| Crystal | Space group | Theory | Result |
|---|---|---|---|
| rhombohedral CrGeOS | No. 160 | r2SCAN+SOC | orbital moments (spins along [1 0.50 −0.01], Cr) -0.023 μB |
| tetragonal IrRh9Mn2 | No. 123 | r2SCAN+SOC | orbital moments (spins along c, Mn) 0.021 μB; orbital moments (spins along [110], Mn) 0.027 μB |
| tetragonal Rh9FeTa2 | No. 123 | r2SCAN+SOC | orbital moments (spins along c, Fe) 0.069 μB; orbital moments (spins along a, Fe) 0.068 μB |
| tetragonal NbMnCaSrO6 | No. 119 | r2SCAN+SOC | orbital moments (spins along [110], Mn) -0.003 μB |